{"compound": "ordered Hf₀.₅Zr₀.₅O₂", "space_group": "Pc", "system": "N substitutional on O complexed with an Y substitutional on Zr, polar orthorhombic phase, Hf and Zr in alternate (001) planes, charge +1, spin 1/2, on the O site with 2 Hf and 1 Zr at a mean 2.11 Å, about C1 symmetry, nucleus: O with 2 Hf at 2.06 to 2.24 Å, 1 Zr at 2.15 Å and 1 Y at 2.34 Å, 2.77 Å from the atom with the most spin", "method": "PBEsol on HSE06 geometries", "¹⁷O hyperfine coupling (Axx + Ayy + Azz)/3 [MHz]": -2.70, "anisotropic part b of the ¹⁷O hyperfine interaction (A∥ = a_iso + 2b) [MHz]": -2.49, "eQV_zz/h at the ¹⁷O nucleus [MHz]": 1.17, "atomic spin population (Voronoi partitioning) [electrons]": 0.013}
{"compound": "α-Al₂O₃(1-102) following HF adsorption on the bare surface to θ = 8.2 nm⁻²", "system": "removal of one surface atom as AlF3(g), cell area 1.22 nm²", "method": "RPBE//r2SCAN+rVV10", "remark": "not checked against measurements; an upper bound", "lowest-energy removal cost among the sites examined, any ligands taken off the surface [eV]": 3.12}
{"compound": "cubic Mo (molybdenum)", "space_group": "Im-3m", "system": "Si_Mo-O_i pair, supercell: 108 sites, separation: 1.73 Å, shared host neighbors: none, Mo neighbors of O: 5", "method": "RPBE on rescaled r2SCAN geometries", "remark": "not checked against measurements; the interaction reaches far, so further shells and periodic images may matter", "binding energy Eb (positive values indicate an attractive interaction) [eV]": 0.791}
{"compound": "amorphous InGaZnO₄ with a low mass density of 5.53 g cm⁻³", "system": "H atom (neighbours Ga at 1.54 Å (which has 3 O); nearest O at 2.62 and 2.73 Å) at interstitial H (charge -1; as H on metal; nearest metals Ga at 1.5 Å, Ga at 2.7 Å, Ga at 2.8 Å, Ga at 3.2 Å and Zn at 3.3 Å)", "method": "LAK on r2SCAN geometries", "remark": "such values missed their lab check, which had only other elements; a learned potential made the glass; usually not the lowest form at this charge; includes a lasting rearrangement of the glass", "NQCC C_Q for ²H [MHz]": 0.087, "quadrupolar asymmetry parameter ηQ": 0.06}
{"compound": "HfO2", "space_group": "Pca21", "system": "C on O's site next to F on O's site, charge 0, spin 1/2, on the O site with 3 Hf at a mean 2.10 Å and the O site with 4 Hf at a mean 2.18 Å, about C1 symmetry, nucleus: Hf with 6 O at 2.07 to 2.30 Å and 1 C at 2.23 Å, 2.23 Å from the atom with the most spin", "method": "HSE06", "remark": "this charge is never the stable one; the electron may be partly the host's own; the isotropic part lacks core polarization", "smallest-magnitude principal value of the ¹⁷⁷Hf hyperfine tensor [MHz]": 75.7, "¹⁷⁷Hf A-tensor eigenvalue of intermediate magnitude [MHz]": 77.1, "¹⁷⁷Hf principal hyperfine coupling constant (largest in magnitude) [MHz]": 116}
{"compound": "Ta", "space_group": "Im-3m", "system": "He trapped at a vacancy, He next to 14 Ta", "method": "PBEsol on rescaled r2SCAN geometries", "remark": "not checked against measurements", "vacancy trapping energy of interstitial helium neglecting zero-point energy (positive when trapping is favorable) [eV]": 1.63, "zero-point-corrected vacancy binding energy E_bind of interstitial He (ZPE from r2SCAN, positive when binding is favorable) [eV]": 1.68}
{"compound": "reaction Ti(N(CH3)2)2Cl2* → Ti(N(CH3)2)2Cl* + Cl* on Al-terminated γ-TiAl(110) precovered with 6.6 H per nm²", "system": "A = 1.37 nm²", "method": "rev-vdW-DF2", "remark": "counts from the reactant's rearranged layer", "d(Ti–Cl) at the transition state for the bond being cleaved [Å]": 3.52, "ν_imag of the transition state (magnitude, slab frozen) [cm-1]": 93, "net Bader charge of the adsorbate at the transition state [e]": -1.88, "ZPE difference between transition state and initial state [eV]": -0.04}
{"compound": "4H-carborundum", "system": "B substitutional on C complexed with a Ge substitutional on Si, 4H polytype, q = +1, S = 1, Si(h) and C(k) sites, near-C1", "method": "PBEsol on HSE06 geometries", "remark": "the ground state is unsure", "net spin magnetization summed over all B sites [electrons]": 0.39, "net spin magnetization summed over all C sites [electrons]": 1.26, "net spin magnetization summed over all Ge sites [electrons]": 0.07, "net spin magnetization summed over all Si sites [electrons]": 0.28}
{"compound": "cubic OsSi (osmium monosilicide)", "space_group": "Pm-3m", "system": "O interstitial defect complexed with a vacant Si site", "method": "LAK + defect scattering theory", "remark": "not checked against measurements; spin-orbit coupling would change it", "dilute-limit defect resistivity per at.% [μΩ cm per at.%]": 49.6}
{"compound": "bare Nb(110)", "system": "ordered monolayer of the thiol C10H5F17S (R-SH → RS* + ½ H2, R = 1H,1H,2H,2H-perfluorodecyl), 3.72 molecules per nm², 2 per cell", "method": "r2SCAN+rVV10 on rev-vdW-DF2 geometries", "remark": "not checked against measurements", "energy change per molecule on reaction of the gas with the uncoated surface (negative if energy is released) [eV]": -3.82, "φ (uncoated substrate) [eV]": 4.66}
{"compound": "hydroxylated anatase TiO₂(001) at a terminal OH coverage of 4.7 nm⁻²", "system": "F atom (in F2HOTi; bonded to Ti; accepting an H bond from O; one of 2 alike) of the adsorbed product of the step O-TiF3* + H2O → O-TiF2(OH)* + HF (earlier: TiF4 binds at O-H and loses F as HF), adsorbed at an areal density of 0.78/nm²", "method": "HSE06 ΔSCF on r2SCAN+rVV10 geometries", "remark": "its lab check passed, but had no case like this; the real surface's full reconstruction is left out; the product may have lower forms", "BE(F 1s) relative to E_vac of the surface prior to adsorption (single-line experimental calibration) [eV]": 690.02}
{"compound": "ZrF₄ in the amorphous phase", "system": "reaction Zr* + 4 F* + 4 SiH4(g) → Zr vacancy + ZrH4(g) + 4 SiH3F(g) at a top Zr atom (originally bonded to 6 F), cell area 1.39 nm²", "method": "HSE06-D3(BJ)//r2SCAN+rVV10", "remark": "r2SCAN+rVV10 missed its lab check on which materials etch; one site of one small amorphous model", "total reaction energy per atom removed [eV]": 7.68}
{"compound": "amorphous In-Ga-Zn oxide (In:Ga:Zn = 2:3:1)", "system": "O atom (bonded to 1 In and 2 Ga; 3.91 Å from the defect) at interstitial H (charge -1; as a hydroxyl; nearest metals Zn at 2.4 Å, Zn at 2.5 Å, In at 2.6 Å, Ga at 2.9 Å and Ga at 3.3 Å)", "method": "HSE06 on r2SCAN geometries", "remark": "such values missed their lab check; a learned potential made the glass; metals trap two of the electrons, and in HSE06 such forms are almost never as stable as charge +1; includes a lasting rearrangement of the glass", "¹⁷O quadrupolar coupling constant C_Q [MHz]": 6.18}
{"compound": "near-interface Ga_Hf in an a-HfO₂/a-InGaZnO₄ stack", "system": "d = 0.6 Å from interface 2 into a-HfO₂, local coordination 8 × O", "method": "HSE06", "remark": "one site in one model; involves a charge at which the stack's own anions bond to each other; this method missed its lab check; includes rebonding", "configuration coordinate displacement ΔQ for the +1/-1 transition [amu^½ Å]": 16.2}
{"compound": "non-crystalline In-Zn oxide of metal composition In:Zn = 1:2", "system": "Zn atom (bonded to 4 O; 2.36 Å from the defect) at interstitial H (charge -1; as H on metal; nearest metals Zn at 1.6 Å, In at 2.2 Å, Zn at 2.4 Å, Zn at 3.1 Å and In at 3.3 Å)", "method": "HSE06 on r2SCAN geometries", "remark": "such values missed their lab check; a learned potential made the glass; usually not the lowest form at this charge", "⁶⁷Zn NQCC (C_Q) [MHz]": 18.7}
{"compound": "CHCHCHCH adsorbed on Hf/N-terminated HfN(100)", "method": "rev-vdW-DF2", "minimum adsorbate–surface C–Hf distance [Å]": 2.28, "largest C-H bond length inside the adsorbate [Å]": 1.11, "max. C-C bond length (adsorbate) [Å]": 1.45}
{"compound": "zinc-blende indium monophosphide", "system": "Pt substitutional on In, overall spin moment 2 μB when the defect charge is +1, 3 μB when it is 0", "method": "HSE06", "remark": "the spin is unsure; such energies were too low in their lab check", "vertical emission energy for radiative electron capture at charge state +1 [eV]": 0.91, "vertical defect-to-conduction-band transition energy, initial charge 0 [eV]": 1.19, "vertical optical emission energy, defect to valence band, charge 0 before capture [eV]": 0.16, "vertical photoionisation energy for hole release from charge state +1 [eV]": 0.44}
{"compound": "clean monoclinic ZrO₂(-111) surface", "system": "recoil ejection of Zr from the surface, kick along the outward normal to the Zr atom, which has 6 Zr-O bonds to the surface and lies 0.90 Å below the highest atom, 1.33 nm² cell at 0 K, one trajectory after a recoil of 18.23 eV, the departing fragment being the kicked atoms with any ligands that hung on them, less any that have broken away", "method": "r2SCAN molecular dynamics", "kinetic energy of the departing fragment along the surface normal at t = 104.51 fs [eV]": 1.08, "kinetic energy of the departing fragment along the surface normal at t = 140.74 fs [eV]": 0.92, "kinetic energy of the departing fragment along the surface normal at t = 179.33 fs [eV]": 1.14, "kinetic energy of the departing fragment along the surface normal at t = 222.34 fs [eV]": 1.06}
{"compound": "4-layer GaSe slab in the AbbA/CaaC/AbbA/BaaB stacking order", "system": "atomic planes listed from the bottom, A/B/C for anions and a/b/c for cations", "method": "HSE06 on r2SCAN+rVV10 geometries", "remark": "not checked against measurements", "calculated band-gap energy [eV]": 2.13}
{"compound": "reaction 3 Rh(acac)3(g) + 4/3 Si3H8(g) → Rh3Si4(s) + 9 CH3CCH(g) + 9 CH2CO(g) + 5/6 H2(g) + 9 H2O(g)", "system": "acac: acetylacetonate", "method": "ωB97M-V with measured sublimation enthalpies and rev-vdW-DF2's formation energy of the solid", "remark": "this method missed its lab check", "ΔH_298K for the reaction [eV]": 17.36}
{"compound": "HF-mediated Si–N bond cleavage in the Si(NH₂)₂(OH)-NHSiH₃ cluster model of SiN_x in water", "system": "no explicit water beyond the model, etchant concentration 1 mol·L⁻¹, associative mechanism", "method": "ωB97M-V/C-PCM//B3LYP-D4", "remark": "this method missed its lab check", "Gibbs free energy of the reactant complex relative to the separated reactants at 25 °C [kJ mol⁻¹]": -0.5, "first transition-state free energy referenced to the reactants at infinite separation (silicon–fluorine bond formation, 25 °C) [kJ mol⁻¹]": 16.7, "relative free energy ΔG of the adduct IM1 at 25 °C (separated reactants taken as zero) [kJ mol⁻¹]": -68.8, "ΔG of TS2 vs. separated reactants (H transfer, 25 °C) [kJ mol⁻¹]": 54.1, "G(INT2, adduct) − G(separated reactants) at 25 °C [kJ mol⁻¹]": 10.4, "Gibbs free energy of TS3 (Si-N bond cleavage) relative to the separated reactants at 25 °C [kJ mol⁻¹]": 16.5}
{"compound": "B1 magnesium monoxide", "system": "Al substitutional on Mg complexed with a B substitutional on Mg, ground-state configuration in each charge state", "method": "r2SCAN", "remark": "the supercell may bias an open shell's anisotropy; not checked against measurements", "min eig(Pij), elastic dipole tensor, q = +1, EF − E_VBM = 0 (positive for expansion) [eV]": -7.4, "middle of the three eigenvalues of the elastic dipole P, charge state q = +1, Fermi level pinned at the VBM, P > 0 for expansion [eV]": -4.0, "maximum eigenvalue of the elastic dipole tensor Pij for q = +1 and EF = E_VBM (positive = expansive) [eV]": 5.0}
{"compound": "non-crystalline In-Zn oxide of metal composition In:Zn = 1:3", "system": "O atom (bonded to 1 In and 3 Zn; 3.35 Å from the defect) at an O vacancy (charge +2; the missing O was bonded to 4 Zn; nearest metals Zn at 2.2 Å, Zn at 2.4 Å, Zn at 2.5 Å, Zn at 2.8 Å and Zn at 3.5 Å)", "method": "r2SCAN", "remark": "such values missed their lab check; a learned potential made the glass", "¹⁷O quadrupolar coupling constant C_Q [MHz]": 1.84, "quadrupolar asymmetry parameter ηQ": 0.83}
{"compound": "non-crystalline In–Ga–Zn oxide with [In]:[Ga]:[Zn] = 3:2:1", "system": "O atom (bonded to 1 In and 2 Ga; 2.92 Å from the defect) at an O vacancy holding two H (charge 0; as two H on metals; the missing O was bonded to 1 In and 2 Ga; nearest metals Ga at 2.1 Å, In at 2.1 Å, Ga at 2.4 Å, Ga at 3.2 Å and In at 3.7 Å)", "method": "r2SCAN", "remark": "such values missed their lab check; a learned potential made the glass", "¹⁷O quadrupolar coupling constant C_Q [MHz]": 5.24, "quadrupolar asymmetry parameter ηQ": 0.52}
{"compound": "non-crystalline In-Ga oxide of metal composition In:Ga = 1:2", "system": "O atom (of a hydroxyl; neighbours In at 2.16 Å (which has 6 O), In at 2.20 Å (5 O), Ga at 2.26 Å (6 O); H at 0.989 Å; 0.99 Å from the defect) at interstitial H (charge +1; as a hydroxyl; nearest metals Ga at 2.3 Å, In at 2.5 Å, In at 2.5 Å, Ga at 2.7 Å and Ga at 2.9 Å)", "method": "LAK with a full core hole on r2SCAN geometries", "remark": "such values missed their lab check; a learned potential made the glass", "O K-edge onset energy relative to that of the same atom in the defect-free cell [eV]": 1.57, "O K-edge absorption centroid shift relative to the same atom without the defect [eV]": 0.73}
{"compound": "low-cristobalite SiO₂(101) (single-silanol coverage: 4.9 nm⁻²)", "system": "band of the umbrella of CH3 bonded to Si (3 modes per cell) at the reacting site after the step Hf-O-H* + SiMe3(NMe2) → Hf-O-SiMe3* + HNMe2 (earlier: HfCl4 binds at O-H and loses Cl as HCl, then H2O replaces the grafted group's Cl with OH, releasing HCl (three times)), simulation cell of 1.6 nm²", "method": "PBEsol", "remark": "not checked against measurements; another conformer than in r2SCAN+rVV10; a dipole slope is far from the other methods'; the product may have lower forms", "IIR per cell (E ⊥ surface) [km/mol]": 41}
{"compound": "amorphous As2Se3", "system": "one CO molecule, at one cell's bottleneck, centred 2.23 Å from the nearest atom of the undisturbed glass, closest contact C to Se 3.00 Å, at the transition state", "method": "r2SCAN+rVV10", "remark": "a learned potential made the glass; a lower path may be missing", "highest harmonic frequency of the guest (host atoms fixed) [cm-1]": 2120, "2nd highest guest harmonic frequency in the frozen-host approximation [cm-1]": 200, "ω_harm of the guest (3rd highest mode, fixed host) [cm-1]": 170, "4th highest harmonic vibrational wavenumber of the guest in the rigid glass [cm-1]": 150, "5th highest harmonic vibrational wavenumber of the guest in the rigid glass [cm-1]": 120}
{"compound": "non-crystalline In-Zn oxide of metal composition In:Zn = 1:5", "system": "Zn atom (bonded to 5 O; 3.80 Å from the defect) at an O vacancy holding one H (charge -1; as H on metal; the missing O was bonded to 4 Zn; nearest metals Zn at 1.7 Å, Zn at 1.8 Å, Zn at 1.9 Å, Zn at 2.1 Å and Zn at 3.2 Å)", "method": "HSE06 on r2SCAN geometries", "remark": "such values missed their lab check; a learned potential made the glass; it may ionize in a larger cell; metals trap two of the electrons, and in HSE06 such forms are almost never as stable as charge +1", "⁶⁷Zn NQCC (C_Q) [MHz]": 20.5}
{"compound": "the reaction RhCl(CO)2* → RhCl(CO)* + CO* on Rh(211) precovered with 11.2 H per nm²", "system": "1.07 nm² cell", "method": "harmonic transition-state theory on rev-vdW-DF2", "remark": "this method missed its lab check on clean surfaces' barriers; the barrier may be too high, as the path starts above the reactants' lowest state; any barrier to entering the layer is left out; may be too fast, as any rise to the separated fragments isn't counted", "log10 of the reactive uptake coefficient at 300 °C, excluding site blocking by the layer": 0.0}
{"compound": "bare bixbyite In2O3(111)", "system": "ligand transfer O* + TaF5 → O-TaF4* + F*, which hands F to a top In atom (originally bonded to 5 O), 1.78 nm² cell", "method": "rev-vdW-DF2//r2SCAN+rVV10", "remark": "not checked against measurements; the ligand ends on another atom", "E(product) − E(separated reactants) [eV]": -1.57}
{"compound": "an extra Ar atom in amorphous Ta2N", "system": "mean over cells, without zero-point energy", "method": "PBEsol on rescaled r2SCAN geometries", "remark": "not checked against measurements; the glass itself settled at a site, which makes this unsure; the chain of hops may not join up in DFT; a most stable site has a host atom moved to another place, and a lower one may have been missed; leaves out a cell with no converged saddle; for H in metallic glasses such barriers are mostly above the measured ones; a learned potential made the glass", "diffusivity activation energy (Ea) [eV]": 5.02}
{"compound": "non-crystalline Ga-Zn oxide of metal composition Ga:Zn = 2:1", "system": "Ga atom (bonded to 4 O; 2.81 Å from the defect) at an O vacancy holding two H (charge 0; as two H on metals; the missing O was bonded to 2 Ga and 1 Zn; nearest metals Ga at 1.7 Å, Zn at 1.8 Å, Ga at 2.1 Å, Ga at 3.0 Å and Ga at 3.3 Å)", "method": "HSE06 on r2SCAN geometries", "remark": "such values missed their lab check; a learned potential made the glass; the sign means little, as η is near 1", "C_Q(⁷¹Ga) [MHz]": 15.6}